Computed values

1. Σ83 (735)[11-2] symmetric tilt grain boundary in rock-salt MgO: DFT (PBEsol) (remark: not checked against measurements) work of separation 2.28 J/m²
2. amorphous mixed oxide of indium, gallium and zinc in the atomic proportions 3:2:1, In atom (bonded to 5 O; 3.68 Å from the defect) at interstitial H (charge +1; as a hydroxyl; nearest metals Ga at 2.4 Å, In at 2.6 Å, In at 2.9 Å, In at 2.9 Å and In at 3.1 Å): HSE06 on r²SCAN geometries (remark: such values missed their lab check, which had only other elements; a learned potential made the glass; includes a lasting rearrangement of the glass) quadrupole coupling constant C_Q of ¹¹⁵In -428 MHz
3. gas-phase dissociative electron attachment e⁻ + Hthd → (CH3)3CC(OH)CHCO⁻ (rearranged) + tBu, parent molecule: 2,2,6,6-tetramethyl-3,5-heptanedione (enol): ωB97M-V//ωB97X-D3(BJ) (remark: not checked against measurements) reaction threshold energy from thermochemistry at 0 K 0.76 eV
4. rutile phase of TiO₂, monodomain C2/m phase in a (111) film, in-plane lattice taken 25% of the way from unstrained to that of IrO₂, ideal rutile axes a ≤ b, fixed cell at 0 K: DFT (PBEsol) (remark: the same calculation in r2SCAN+rVV10 missed its lab check; its symmetry isn't settled; undoped rutile TiO2 comes out much too soft) out-of-plane dielectric constant between fields of ±1 MV/cm 342, out-of-plane induced polarization at 1 MV/cm 30.20 μC cm⁻², out-of-plane Wst at 1 MV/cm 11.77 J/cm³